Computed values

formula & space group & case & method & surface energy σ [J m⁻²] \\
\hline
MgCd3Se4 & P-43m & (210) surface & r2SCAN+rVV10 & 0.61 \\
tetragonal CuAuAl2Te4 & I-42m & (103) facet & DFT (r2SCAN) & 0.26 \\